Simulation summary

Crystal	Symmetry	Case	Theory	Result
Co₂B (dicobalt boride)	I4/mcm, No. 140	-0.5% axial strain in the [110] direction	PET-OMat-S (machine-learned potential)	energy relative to the unstrained cell 0.243 meV/atom; uniaxial stress, positive in tension -1.702 GPa
C₂H₁₂Ga₂N₂	P2₁/c, No. 14	shear strain of +0.75% between the [001] and [010] directions	rVV10	energy relative to the unstrained cell 0.023 meV/atom; shear stress 0.075 GPa
SnGe5SeTe5	Cm	-3% uniaxial strain along [001]	PET-OMat-S (machine-learned potential)	energy relative to the unstrained cell 3.496 meV/atom; uniaxial stress, positive in tension -1.266 GPa
Ba2BiTaO6	R-3	+2.4% shear strain between [1-100] and [0001]	r²SCAN	energy relative to the unstrained cell 0.765 meV/atom; shear stress 0.989 GPa